Computed values

Within r2SCAN with HSE06 band edges, a sulfur vacancy in monoclinic AgAlSeS in Cc, monoclinic (under the most favorable growth conditions for the defect) is found to have a formation energy with Fermi level in mid gap of 2.00 eV.

Zirconium on the silicon site neighboring magnesium on the silicon site in quartz (SiO2) in P3_221, trigonal was studied in HSE06 hybrid DFT (remark: Mg_Si–Zr_Si(0) has rearranged away from the named sites; the host may rearrange around Mg_Si–Zr_Si(0); the host may rearrange around Mg_Si(0)), where its binding energy (positive if they attract) (between neutral defects) equals 2.06 eV.

Within HSE06 hybrid DFT, tetragonal AgCd2GaTe4(101) in I-42m, tetragonal (outermost layer half a plane of Ag, subsurface Te, from the bulk band edges) is found to have an electron affinity of 4.08 eV.

Phosphorus on the zirconium site in ferroelectric orthorhombic ZrO2 was studied in r2SCAN with HSE06 band edges (remark: further charges may be stable), where its zero phonon line (hole capture at charge -1) equals 2.97 eV, its relaxation energy (hole capture at charge -1) equals 1.24 eV, its mean phonon energy (hole capture at charge -1) equals 72 meV, its lower bound on the Huang Rhys factor (hole capture at charge -1) equals 17.2, its classical barrier to nonradiative capture (hole capture at charge -1) equals 0.61 eV and its emission peak if radiative (hole capture at charge -1) equals 1.73 eV.

Within r2SCAN+rVV10, monoclinic Cu2PuBr8 in C2/m, monoclinic is found to have a computed least direct gap of 0.50 eV and a computed band gap with spin-orbit coupling of 0.60 eV.

orthorhombic GeF2(110) in Pnma, orthorhombic (outermost layer Ge, subsurface F, from the bulk band edges) was studied in r2SCAN+rVV10, where its ionization energy equals 7.22 eV.

A random substitutional alloy of SrMg2Sb0.476As1.524 in P-3m1, trigonal was studied in HSE06 hybrid DFT, where its computed band gap with spin-orbit coupling equals 1.65 eV, its computed least direct gap equals 2.26 eV, its computed gap bowing equals 0.34 eV and its bowing with spin-orbit coupling equals 0.40 eV.

Within r2SCAN with HSE06 band edges, lithium on the magnesium site in monoclinic Mg2Ge3O8 in C2/m, monoclinic (remark: further charges may be stable) is found to have a transition level above valence band (0/-1) of 1.67 eV and a transition level below conduction band (0/-1) of 3.65 eV.

Within HSE06 hybrid DFT, triclinic YPSe2S2 in P-1, triclinic is found to have a computed layer band gap of 2.68 eV.

Within r2SCAN meta-GGA, a random substitutional alloy of Ca3Ge0.762Sn0.238O in Pm-3m, cubic is found to have a mean nearest neighbour distances (Ca–Ge) of 3.34 Å and a mean nearest neighbour distances (Ca–Sn) of 3.37 Å.

Within HSE06 hybrid DFT, lanthanum on the hafnium site neighboring indium on the hafnium site in baddeleyite-type HfO2 (remark: the host may rearrange around In_Hf–La_Hf(+2); the host may rearrange around In_Hf(+1); the host may rearrange around La_Hf(+2)) is found to have a binding energy (positive if they attract) (Fermi level at the host's own trapped hole's level) of 0.89 eV.

Iron on the tin site in trigonal Ti2SnO6 in P-31m, trigonal (under the most favorable growth conditions for the defect) was studied in r2SCAN with HSE06 band edges (remark: further charges may be stable), where its formation energy with Fermi level in mid gap equals 1.11 eV.

InVO2(SeO3)2 in Pm was studied in r2SCAN meta-GGA, where its formation energy equals -1.52 eV/atom.

Within r2SCAN meta-GGA, monoclinic Ba2InSn(001) in P2_1/m, monoclinic (outermost layer Ba, subsurface In) is found to have a surface energy of 0.58 J/m2.

orthorhombic SmIrSb(001) in Pnma, orthorhombic (outermost layer Sm, subsurface IrSb) was studied in r2SCAN meta-GGA, where its outer atoms move out from slab middle (Sm) equals -0.24 Å.

Within r2SCAN meta-GGA, L10 MnAl(101) (outermost layer MnAl, subsurface MnAl) is found to have a surface energy of 1.61 J/m2.

Within r2SCAN meta-GGA, Si migration by the interstitial mechanism in In2O3 (bixbyite, charge +4) (remark: this method missed its lab check) is found to have a migration barrier (in all three dimensions) of 2.34 eV.

Within DD-RSH-CAM, antisite sulfur on the boron sublattice in orthorhombic CaB4S7 in Pmn2_1, orthorhombic (at (0.12, 0.67, 0.37) on the 4b Wyckoff position) (remark: further charges may be stable) is found to have a transition level above valence band (-1/-3) of 3.22 eV and a transition level below conduction band (-1/-3) of 0.96 eV.

Within r2SCAN meta-GGA, the (103) surface of SrNi2As2 in I4/mmm (ending in Ni over As) is found to have a work function of 3.77 eV.

Within r2SCAN meta-GGA, monoclinic Ba6Si2O(001) in P2_1/c, monoclinic (outermost layer half a plane of O, subsurface 2 Ba) is found to have a work function of 2.14 eV.

Within HSE06 hybrid DFT, orthorhombic Cs2WS4(101) in Pnma, orthorhombic (outermost layer 2 S, subsurface Cs, from the bulk band edges) is found to have an electron affinity of 3.01 eV.

Within r2SCAN with HSE06 band edges, nitrogen on the oxygen site in triclinic Ag2CuAsO4 in P1, triclinic (1a site, fractional coordinates 0.09, 0.26, 0.26, growth limit where the defect forms most readily) is found to have a formation energy with Fermi level at valence band top (charge -1) of 4.02 eV.

Within r2SCAN+rVV10, monoclinic Ba2P7Br(100) in P2_1/m, monoclinic (outermost layer Ba, subsurface Br) is found to have an outer atoms move out from slab middle (Ba) of -0.48 Å.

Within r2SCAN meta-GGA, hexagonal TiFeAs in P-62m, hexagonal is found to have a formation energy of -0.68 eV/atom.

tetragonal Ba6Fe8S15(110) in I4/m, tetragonal (outermost layer S, subsurface Ba, from the bulk band edges) was studied in HSE06 hybrid DFT, where its ionization energy equals 4.66 eV.

rhombohedral LaGaO3(10-11) in R-3c, rhombohedral (outermost layer half a plane of LaO, subsurface O, from the bulk band edges) was studied in HSE06 hybrid DFT, where its electron affinity equals 0.86 eV.

Electron self-trapping in orthorhombic Ba2MgBiSb in Cmc2_1, orthorhombic was studied in r2SCAN+rVV10 (remark: no self-trapped carrier was found), where its trapping energy equals 0.00 eV.

rhombohedral Ti2Te3(10-10) in R-3, rhombohedral (outermost layer Ti2Te3, subsurface Ti2Te3) was studied in r2SCAN+rVV10, where its tensile surface stress averaged over directions equals -0.1 N/m.

Within r2SCAN meta-GGA, kappa-Ga2O3 in Pna21 is found to have an energy above hull of 16 meV/atom, a cohesive energy of 4.91 eV/atom and a density of 6.13 g/cm³. Experiment gives Ga2O3 (C2/m) a cohesive energy of 4.94 eV per atom (heats of formation). Experiment gives Ga2O3 (α, R-3c) a density of 6.44 g/cm³ (X-ray density).

Within r2SCAN meta-GGA, Ca and Cu on each other's sites in CaCuP2O7 in P21/c (charge: 0) is found to have an energy to exchange two nearby atoms of 1.96 eV.

Within r2SCAN meta-GGA, monoclinic CoInTiS3(001) in P2_1/m, monoclinic (outermost layer S, subsurface TiS, from the bulk band edges) is found to have an electron affinity of 4.78 eV.

Within r2SCAN+U, a random substitutional alloy of Ta2V0.75Ni0.25O6 in P4_2/mnm, tetragonal is found to have a formation energy of -2.97 eV/atom.